Calculated properties

1. PtTmSb (F-43m, cubic): hybrid DFT (HSE06) atomic volume 23.4 Å^3/atom
2. Fe3MnZr4 (P4/mmm, tetragonal): MACE-MPA-0 (machine-learned potential) G_Hill 56.85 GPa, Young's modulus E in the Hill approximation 148.4 GPa, single-crystal elastic constant C11 238.9 GPa, single-crystal elastic constant C12 71.80 GPa, single-crystal elastic constant C13 70.98 GPa, single-crystal elastic constant C33 237.9 GPa
3. PtRuV2 (Pmmm, orthorhombic), 3/3 superlattice: vdW-DF-cx density of electronic states g(E) within roughly 0.4 eV on either side of the Fermi level 1.144 states/eV per atom
4. ZnFrAs (P-6m2, hexagonal): vdW-DF-cx G_Hill 20.99 GPa, Young's modulus E in the Hill approximation 51.90 GPa, single-crystal elastic constant C11 79.76 GPa, single-crystal elastic constant C12 26.78 GPa, single-crystal elastic constant C13 9.36 GPa, single-crystal elastic constant C33 54.80 GPa